{"formula": "cesium gold bromide (CsAuBr4)", "sg": "C2/c", "xc": "r2SCAN+rVV10", "calculated direct gap E_g,dir with spin-orbit coupling included [eV]": 1.55}
{"formula": "bismuth scandium sulfide (Bi3ScS6)", "sg": "P2_1/m", "xc": "r2SCAN+rVV10 shifted to the HSE06 gap", "index of refraction along b at a wavelength of 589 nm": 3.75, "refractive index for 589 nm light polarised at an angle of 50° to the a-axis": 3.79, "n at 589 nm along the indicatrix axis 37° from the crystallographic c axis": 4.06}
{"formula": "copper gallium tin sulfide (CuGaSnS4)", "sg": "I-4", "xc": "HSE06", "calculated E_gap [eV]": 2.1}
{"formula": "CsKPaBr6", "sg": "P-31c", "xc": "HSE06", "calculated E_gap [eV]": 3.4}
{"formula": "rubidium calcium nickel fluoride (Rb3CaNi2F9)", "sg": "P-3m1", "xc": "r2SCAN+U", "volume [Å³ per atom]": 15}
{"formula": "Mn2 Se1 Te2", "sg": "R-3m", "xc": "r2SCAN+rVV10", "plasma frequency [eV]": 3.36, "Fermi velocity v_F (rms) [×10⁵ m/s]": 6.19, "product of electrical resistivity ρ and carrier mean free path λ [×10⁻¹⁶ Ω m²]": 28.5, "min. plasma freq. [eV]": 2.61, "plasma frequency along the direction where it is highest [eV]": 3.68, "product of resistivity and electron mean free path along the most favourable axis [×10⁻¹⁶ Ω m²]": 24.3}
{"formula": "ordered Hf0.25Ti0.75Zn2", "sg": "P3m1", "xc": "r²SCAN", "smallest zinc–zinc separation d_min [Å]": 2.46, "distance between the nearest titanium and zinc atoms [Å]": 2.91, "distance between the nearest hafnium and zinc atoms [Å]": 2.96}
{"formula": "ilmenite-type CuVO3", "sg": "R-3", "xc": "r²SCAN", "bulk modulus K [GPa]": 168}
{"formula": "intermetallic LaRu2Ga5", "sg": "Immm", "xc": "r²SCAN", "perceptual lightness L*": 77, "CIELAB red-green coordinate a*": 1, "yellowness (b*)": 9, "C*_ab": 9}
{"formula": "Gd1 I1 O1", "sg": "P4/nmm", "xc": "r2SCAN+rVV10", "O quadrupolar coupling constant C_Q (absolute value) [MHz]": 0.311, "highest O NQR frequency [MHz]": 0.093, "principal EFG component V_zz at the I site [×10²¹ V/m²]": -4.97, "EFG asymmetry parameter η at the I site": 0.00, "I quadrupolar coupling constant C_Q (absolute value) [MHz]": 82.6, "highest I NQR frequency [MHz]": 24.8}
{"formula": "MgIr2", "sg": "P63/mmc", "xc": "r²SCAN", "interband contribution to ε_2 at 3 eV": 15, "interband contribution to ε_2 at 5 eV": 7.3}
{"formula": "magnesium beryllium nitride (MgBe2N2)", "sg": "P-3m1", "xc": "r2SCAN + spin-orbit coupling", "SOC-induced valence-band spin splitting [meV]": 0.00, "α (VB spin splitting) [eV Å]": 0.00, "spin-orbit-induced spin splitting in the conduction band [meV]": 0.00, "spin-splitting parameter α of the conduction band [eV Å]": 0.00}
{"formula": "cobalt protactinium tin oxide (CoPa2SnO8)", "sg": "Cmmm", "xc": "r2SCAN+U", "distance between the nearest cobalt and oxygen atoms [Å]": 2.03, "distance between the nearest tin and oxygen atoms [Å]": 2.04, "distance between the nearest protactinium and oxygen atoms [Å]": 2.12}
{"formula": "intermetallic Sr4Ca3Ag2", "sg": "C2/m", "xc": "r²SCAN", "volume [Å³ per atom]": 41}
{"formula": "Cu1 Ga2 Ge1 O6", "sg": "P1", "xc": "r²SCAN", "spontaneous magnetization [T]": 0.12}
{"formula": "CaAg4Zn2", "sg": "I4/mmm", "xc": "r²SCAN", "reflectivity (450 nm) [%]": 70, "reflectivity (550 nm) [%]": 75, "reflectivity (633 nm) [%]": 79, "reflectivity (650 nm) [%]": 80}
{"formula": "Cr4Mn5", "sg": "I4/mmm", "xc": "r²SCAN", "principal EFG component V_zz at the Cr site [×10²¹ V/m²]": -0.24, "EFG asymmetry parameter η at the Cr site": 0.31, "Cr quadrupolar coupling constant C_Q (absolute value) [MHz]": 0.856, "highest Cr NQR frequency [MHz]": 0.435}
{"formula": "bismuth zinc vanadium oxide (Bi2ZnVO6)", "sg": "Cm", "xc": "r2SCAN+U", "largest local spin moment inside an integration sphere [Bohr magnetons]": 0.72}
{"formula": "Tb3SiBr3", "sg": "I4132", "xc": "r2SCAN+rVV10", "distance between the nearest terbium and silicon atoms [Å]": 2.75, "distance between the nearest terbium and bromine atoms [Å]": 2.97}
{"formula": "Ca3MgO", "sg": "Pm-3m", "xc": "r²SCAN", "calculated E_gap [eV]": 0.0}
{"formula": "intermetallic TiFe2Ni", "sg": "P4/mmm", "xc": "r²SCAN", "spontaneous magnetization [T]": 0.91, "spin polarisation at the Fermi level [%]": -91}
{"formula": "intermetallic Rb2Ga3", "sg": "I4/mmm", "xc": "r²SCAN", "electron effective mass m* [m0]": 0.25}
{"formula": "barium thorium sulfide (BaTh2S5)", "sg": "P2_1/c", "xc": "r2SCAN+rVV10", "E_above_hull [meV per atom]": 0.0, "crystal binding energy relative to isolated atoms [eV/atom]": 6.21, "ρ [g/cm3]": 6.34, "ΔE_f with SOC [eV/atom]": -2.422}
{"formula": "Ca3Pd2P3", "sg": "Cmcm", "xc": "r²SCAN", "average QTAIM atomic volume of Ca [Å3]": 13.5, "average QTAIM atomic volume of Pd [Å3]": 22.8, "average QTAIM atomic volume of P [Å3]": 25.0}
{"formula": "hafnium titanium tin carbide (HfTiSnC)", "sg": "P-6m2", "xc": "r²SCAN", "product of resistivity and electron mean free path along the least favourable axis [×10⁻¹⁶ Ω m²]": 27.2}
{"formula": "Ba1 H1 I1 S1", "sg": "P6_3mc", "xc": "r2SCAN+rVV10 shifted to the HSE06 gap", "optical absorption edge at 1 μm⁻¹ (direct transitions only) [eV]": 5.03, "calculated absorption onset relative to the band gap [eV]": 0.20, "optical absorption edge at 10 μm⁻¹ (direct transitions only) [eV]": 5.41, "α_dir(589 nm) [per μm]": 0.00, "photovoltaic efficiency limit of a 0.5 μm film from direct optical transitions [%]": 0.0}
{"formula": "lanthanum gallium silicide (La3Ga4Si6)", "sg": "P-3m1", "xc": "r²SCAN", "electronic density of states at the Fermi level N(E_F) [per eV per atom]": 0.44}
{"formula": "beryllium gallium telluride (BeGa2Te4)", "sg": "I-4", "xc": "r2SCAN+rVV10", "formation energy per atom [eV/atom]": -0.4}
{"formula": "intermetallic Zr4CoRu3", "sg": "P4/mmm", "xc": "r²SCAN", "Co local moment [Bohr magnetons]": 1.60}
{"formula": "Heusler Ni2HfAl", "sg": "Fm-3m", "measured": "band gap = 0 eV (Heusler, a metal, no gap)", "xc": "r²SCAN", "calculated E_gap [eV]": 0.0}
{"formula": "intermetallic Mg5GaSn4", "sg": "P4/mmm", "xc": "r²SCAN", "electronic density of states at the Fermi level N(E_F) [per eV per atom]": 0.39}
{"formula": "intermetallic YbRhIn", "sg": "Pnma", "xc": "r²SCAN", "average net Bader charge per Yb atom [e]": 1.36, "average net Bader charge per Rh atom [e]": -1.41, "average net Bader charge per In atom [e]": 0.05}